Task: estimate the PBEsol result for the SnGeTe2(110) surface (P4/mmm, no. 123) (15.3 Å slab) (remark: doubtful).
Answer: workfunction 4.04 eV

Q: What does PBE give for a slab model of the (11-20) surface of vanadium nitride (~8 Å thick, outermost V replaced by W) (remark: doubtful)?
A: The calculated electronic band gap is 0.00 eV.

Task: estimate the LDA result for a sheet of SnPtS4 (P2/m) (2 layers).
Answer: electron affinity 5.14 eV

Task: estimate the r²SCAN result for neutral V_Si (site 2 of 4) in titanium iridium silicide Ti3IrSi4 (Pm, no. 6) (32-atom supercell).
Answer: mean outward displacement of first-shell atoms from the defect site -0.005 Å and largest atomic shift in the host crystal 0.157 Å